Within DFT (LDA), intermetallic Hf5TaOs4 [P4/mmm, #123] (compare: mixture) is found to have a volume in the local-density approximation of 16.83 Å³/atom and a LDA-calculated formation enthalpy ΔHf at 0 K of -0.511 eV/atom.